Within MACE-MPA-0 (machine-learned potential), LiZn2GaS4 [I-42m] is found to have a lowest optical phonon at the zone centre (negative if imaginary) of 97.00 cm⁻¹.

Within PBEsol, MgAgAl₄ [C2/m] (+2.4% biaxial strain in the (001) plane) is found to have a volume of 17.3 Å³ per atom.